| Crystal | Space group | System | Method | E$_{vac}$ − E$_{F}$ [eV] |
|---|---|---|---|---|
| titanium iridium oxide TiIrO$_{4}$ | Cmmm | (010) surface | r2SCAN | 6.0 |
| zirconium gallium silicide Zr$_{2}$GaSi$_{3}$ | Pmma | (001) surface | r2SCAN | 4.2 |
| titanium carbide Ti$_{3}$C | R$\bar{3}$m | (01$\bar{1}$5) surface | PBEsol | 3.7 |
| Hf$_{2}$GeTe$_{2}$ | P6$_{3}$/mmc | (0001) surface | r²SCAN+D4 | 4.9 |